formula & space group & system & functional & remark & E$_{f}$ [eV] \\
\hline
Cs$_{2}$KRhF$_{6}$ & Fm$\bar{3}$m, No. 225 & neutral vacancy on the cesium sublattice (V$_\text{Cs}$), 40-atom cell, from the pure elements & MACE-MPA-0 (machine-learned potential) & - & 3.5 \\
YGe$_{2}$TaO$_{8}$ & I$\bar{4}$, No. 82 & neutral lithium interstitial (Li$_\text{i}$), 24-atom cell, from the pure elements & vdW-DF2 & doubtful: it includes the strain energy of another functional's geometry & 0.6 \\
La2Zn2Al3 & P21/m & neutral Zn vacancy, 28-atom cell, from the pure elements & DFT (PBEsol) & - & 1.4 \\
Ti2FeRh5B2 & P4/mbm & neutral Ti vacancy, 40-atom cell, from the pure elements & PET-OMat-S (machine-learned potential) & - & 2.7 \\
TaNi$_{7}$As$_{2}$ & I4/mmm, No. 139 & neutral vacancy on the tantalum sublattice (V$_\text{Ta}$), 50-atom cell, from the pure elements & DFT (PBEsol) & - & 2.2 \\
GaAlNP & Cm, No. 8 & neutral vacancy on the gallium sublattice (V$_\text{Ga}$) (next to 2 N), 36-atom cell, from the pure elements & r²SCAN+rVV10 & - & 3.3 \\
ZnGeN$_{2}$ & R3m, No. 160 & neutral vacancy on the nitrogen sublattice (V$_\text{N}$) (next to 3 Ge and 1 Zn), 28-atom cell, from the pure elements & DFT (PBEsol) & - & 2.6 \\
Y$_{5}$ScCu$_{4}$ & P4/mmm, No. 123 & neutral vacancy on the copper sublattice (V$_\text{Cu}$) (site 1 of 2), 40-atom cell, from the pure elements & MACE-MPA-0 (machine-learned potential) & - & 1.1 \\
ScPt$_{2}$Zn & I$\bar{4}$m2, No. 119 & neutral antisite scandium on the platinum sublattice (Sc$_\text{Pt}$) (site 2 of 2), 36-atom cell, from the pure elements & DFT (PBEsol) & - & 0.7 \\
Ba$_{3}$Mg$_{4}$Au$_{4}$ & Immm, No. 71 & neutral vacancy on the barium sublattice (V$_\text{Ba}$) (14-fold site), 33-atom cell, from the pure elements & r²SCAN+SOC & doubtful: it includes the strain energy of another functional's geometry & 2.9 \\
In$_{5}$GaP$_{4}$Sb$_{2}$ & C222, No. 21 & neutral antisite indium on the phosphorus sublattice (In$_\text{P}$), 24-atom cell, from the pure elements & mBEEF & doubtful: it includes the strain energy of another functional's geometry & 2.0 \\
Mg$_{8}$Bi & I4/mmm, No. 139 & neutral vacancy on the magnesium sublattice (V$_\text{Mg}$) (next to 2 Bi and 10 Mg), 72-atom cell, Mg-rich & optB86b-vdW & doubtful: it includes the strain energy of another functional's geometry & 0.6 \\
PbSnSSe & P2/m, No. 10 & neutral vacancy on the lead sublattice (V$_\text{Pb}$) (next to 4 S and 2 Se), 32-atom cell, from the pure elements & DFT (LDA) & doubtful & 1.5 \\
Si$_{2}$Te$_{3}$ & - & neutral antisite silicon on the tellurium sublattice (Si$_\text{Te}$) in a sheet, 30-atom cell, Si-rich & DFT (LDA) & doubtful: it includes the strain energy of another functional's geometry & 1.6 \\
Sr2HfAlO6 & Fm-3m & neutral Hf vacancy, 40-atom cell, from the pure elements & hybrid DFT (HSE06) & doubtful: it includes the strain energy of another functional's geometry & 20.5 \\
PbCdS2 & P1 & neutral Pb vacancy (site 3 of 3), 24-atom cell, from the pure elements & DFT (LDA) & doubtful: it includes the strain energy of another functional's geometry & 2.5 \\